Calculated properties

Calculations on the (100) surface of cotunnite-type SrH2 (space group Pnma) with r2SCAN+rVV10 yield a surface energy σ of 0.64 J/m^2. With HSE06+D3, we obtain for Hg5Te4Se (space group R3m) a calculated E_g of 0.00 eV. With r²SCAN, we obtain for the sodium ruthenium oxide Na2RuO3 (space group C2/m) a ΔE_f of -1.53 eV atom⁻¹. Calculations on brownmillerite Sr2In2O5 (space group Ima2) with DD-RSH-CAM with spin-orbit coupling yield a calculated DD-RSH-CAM direct–fundamental gap difference E_g,dir − E_g of 0.00 eV. Calculations on the (20-21) surface of wurtzite LiBr (space group P6_3mc) with r²SCAN yield a surface energy σ of 0.28 J/m^2. With r²SCAN, we obtain for the (10-14) surface of Fe-Co-Al compound Fe4CoAl (space group P3m1) a surface energy σ of 2.61 J/m^2. With r2SCAN+U, we obtain for the (110) surface of BaSrTi2O6 (space group P4/mmm) a surface energy σ of 1.27 J/m^2. Calculations on the (001) surface of Cs2Li2GeO4 (space group P-1) with r²SCAN yield a surface energy σ of 0.32 J/m^2. With r2SCAN+rVV10, we obtain for Ag2HgSnSe2S2 (space group C2) a mean atomic volume of 25.9 Å³/atom. Calculations on Mn5(TeO3)4Cl2 (space group P2_1/c) with the RPA on the spins' coupling (on r2SCAN+U's orbitals) yield a RPA energy difference ΔE = E(AFM) − E(FM) of -13 meV per magnetic atom. With r²SCAN, we obtain for K3Ca2SbO6 (space group C2/m) a mean atomic volume of 15.1 Å³/atom. Calculations on the beryllium tin antimonide BeSnSb2 (space group I-42d) with r2SCAN+rVV10 yield a magnetization M of 0.00 μB/atom.